First-principles data

Task: estimate the r²SCAN+U result for MgMnSnF6 [P312].
Answer: Mn-projected spin moment magnitude from a calculation with spin-orbit coupling 4.26 μB and total spin magnetization with SOC 5.00 μB per formula unit

Task: estimate the r2SCAN result for UPt2Ge2 [P4/nmm].
Answer: U-projected spin moment magnitude from a calculation with spin-orbit coupling 2.39 μB

Task: estimate the r2SCAN result for Ti3Fe8Sn [R3m].
Answer: Fe-projected spin moment magnitude from a calculation with spin-orbit coupling 2.56 μB and total spin magnetization with SOC 15.28 μB per formula unit

Task: estimate the r2SCAN result for ScNiPt6 [P4/mmm].
Answer: Ni-projected spin moment magnitude from a calculation with spin-orbit coupling 1.16 μB

Q: What does r2SCAN give for Fe2AuO [Ima2]?
A: The Fe-projected spin moment magnitude from a calculation with spin-orbit coupling is 3.15 μB, the O-projected spin moment magnitude from a calculation with spin-orbit coupling is 0.21 μB and the total spin magnetization with SOC is 6.93 μB per formula unit.

Q: What does r²SCAN+U+rVV10 give for Mn2Sb3O6Cl [P2/c]?
A: The Mn-projected spin moment magnitude from a calculation with spin-orbit coupling is 4.09 μB.

Task: estimate the r2SCAN result for La4FeSb2S10 [Pbcm].
Answer: Fe-projected spin moment magnitude from a calculation with spin-orbit coupling 3.19 μB

Q: What does r2SCAN give for WMo14Cr [P4/mmm]?
A: The Mo-projected spin moment magnitude from a calculation with spin-orbit coupling is 0.14 μB, the Cr-projected spin moment magnitude from a calculation with spin-orbit coupling is 1.15 μB and the total spin magnetization with SOC is 0.57 μB per formula unit.

Task: estimate the r²SCAN+rVV10 result for Na3BiNp2Se6 [C2/m].
Answer: Np-projected spin moment magnitude from a calculation with spin-orbit coupling 3.58 μB

Task: estimate the r2SCAN result for EuAt2·2H2O [C2/c].
Answer: Eu-projected spin moment magnitude from a calculation with spin-orbit coupling 6.83 μB and total spin magnetization with SOC 6.98 μB per formula unit

Task: estimate the r2SCAN result for Nb6FeSn2 [P-62m].
Answer: Fe-projected spin moment magnitude from a calculation with spin-orbit coupling 1.01 μB

Task: estimate the r²SCAN+rVV10 result for Ce4AsTe3 [I4/mmm].
Answer: Ce-projected spin moment magnitude from a calculation with spin-orbit coupling 1.06 μB and total spin magnetization with SOC 0.26 μB per formula unit